DFT results

crystal, theory, remark, result
"single Ir adatom at an W-substituted A-type step of Ir(111), with every second edge atom replaced by W", transition-state theory on RPBE with r2SCAN+rVV10's prefactor, the same calculation in r2SCAN+rVV10 missed its lab check on barriers; the added element's arrangement is assumed, on-terrace surface-diffusion hopping rate per path at 25 °C 1800 s⁻¹; on-terrace surface-diffusion hopping rate per path at 100 °C 120000 s⁻¹; on-terrace surface-diffusion hopping rate per path at 250 °C 1.5e+07 s⁻¹; on-terrace surface-diffusion hopping rate per path at 400 °C 2.2e+08 s⁻¹
single Cu adatom at a close-packed step of fcc Co(100), transition-state theory on RPBE, the same calculation in r2SCAN+rVV10 missed its lab check on barriers, on-terrace surface-diffusion hopping rate per path at 25 °C 860000 s⁻¹; on-terrace surface-diffusion hopping rate per path at 100 °C 1.7e+07 s⁻¹; on-terrace surface-diffusion hopping rate per path at 250 °C 5.4e+08 s⁻¹; on-terrace surface-diffusion hopping rate per path at 400 °C 3.6e+09 s⁻¹
"single Rh adatom at an Ni-substituted A-type step of Rh(111), with every second edge atom replaced by Ni", transition-state theory on r2SCAN+rVV10 with PBEsol's prefactor, this method missed its lab check on barriers; the slab's magnetism may be an artefact; the added element's arrangement is assumed, on-terrace surface-diffusion hopping rate per path at 25 °C 4.8e+09 s⁻¹; on-terrace surface-diffusion hopping rate per path at 100 °C 1.7e+10 s⁻¹; on-terrace surface-diffusion hopping rate per path at 250 °C 7e+10 s⁻¹
"single ruthenium adatom at an A-type step, with its square microfacet, on Cu(111)", transition-state theory on PBEsol with r2SCAN+rVV10's prefactor, "the same calculation in r2SCAN+rVV10 missed its lab check on barriers; the adatom is metastable, as it's lower once it enters or rearranges the surface; only a scale, as the barrier is under 3 kT", on-terrace surface-diffusion hopping rate per path at 25 °C 7.6e+10 s⁻¹; on-terrace surface-diffusion hopping rate per path at 100 °C 1.4e+11 s⁻¹; on-terrace surface-diffusion hopping rate per path at 250 °C 2.7e+11 s⁻¹; on-terrace surface-diffusion hopping rate per path at 400 °C 3.9e+11 s⁻¹
a single Ru adatom at an A step (with a square microfacet) of Ru(0001), transition-state theory on RPBE with PBEsol's prefactor, the same calculation in r2SCAN+rVV10 missed its lab check on barriers, on-terrace surface-diffusion hopping rate per path at 25 °C 170 s⁻¹; on-terrace surface-diffusion hopping rate per path at 100 °C 20000 s⁻¹; on-terrace surface-diffusion hopping rate per path at 250 °C 4.7e+06 s⁻¹; on-terrace surface-diffusion hopping rate per path at 400 °C 9.5e+07 s⁻¹
Ag adatom at a close-packed Mo(110) step, transition-state theory on r2SCAN+rVV10, this method missed its lab check on barriers; the slab's magnetism may be an artefact, on-terrace surface-diffusion hopping rate per path at 25 °C 7.1e+08 s⁻¹; on-terrace surface-diffusion hopping rate per path at 100 °C 2.8e+09 s⁻¹; on-terrace surface-diffusion hopping rate per path at 250 °C 1.3e+10 s⁻¹; on-terrace surface-diffusion hopping rate per path at 400 °C 3.1e+10 s⁻¹